First-principles data

Compound  Case  Theory  Remark  Mean bond distance of the stretching bonds [Å]
amorphous SiO2 with 4.1 OH per nm²  band of the Si-O stretch of OH bonded to Si (mixed with the bend of OH bonded to Si; motion of the slab's own bonds; the higher in wavenumber of 2 such; one mode per cell) at the reacting site before the step O-H* + SiMe3(OEt) → O-SiMe2(OEt)* + CH4, 1.5 nm² cell  rev-vdW-DF2  one small patch, and a learned potential made the glass  1.607